PBEsol on HSE06 geometries run on α-Al2O3, Zn-for-Al substitution next to a C-for-Al substitution, charge -1, spin 1/2, about C1 symmetry, nucleus: O with 1 C at 1.40 Å and 3 Al at 1.97 to 2.12 Å, 1.4 Å from the atom with the most spin finished: isotropic hyperfine parameter a for ¹⁷O = -12.9 MHz, uniaxial hyperfine constant b of the oxygen-17 nucleus (A∥ = a + 2b) = -12.1 MHz, ¹⁷O quadrupolar coupling constant C_Q = -8.14 MHz, local spin population from Voronoi analysis = 0.067 electrons